DFT results

[RPBE ΔSCF on r2SCAN+rVV10 geometries] adsorbate-free Cu (111) facet, surface Cu atom (bonded to 9 Cu, and to Hf of the adsorbate; 0.1 Å above the adsorbate-free surface's top heavy atom) beside intact adsorbed Hf(NEtMe)4, 0.67 nm⁻² coverage (remark: its lab check passed, but had no case like this): BE(Cu 2p3/2) relative to the Fermi edge with single-line experimental calibration = 932.63 eV, Cu 2p3/2 BE shift from the substrate signal = -0.18 eV
[HSE06 ΔSCF on r2SCAN+rVV10 geometries] pristine Cu2O(111), surface Cu atom (bonded to O, and to O of the adsorbate; 0.6 Å below the adsorbate-free surface's top heavy atom) beside intact adsorbed HCOOH, 0.81 nm⁻² coverage (remark: its lab check passed, but had no case like this; another termination may be more stable; the surface is metastable, as it has a lower form; partly dissociated, with a bond stretched by over 18%; includes a rearrangement of the slab; its calibration, in a metal, may not carry over; less sure for a transition metal in a compound): Cu 2p3/2 core ionization energy (relative to the vacuum level of the surface with no adsorbate, calibrated using one experimental peak) = 937.66 eV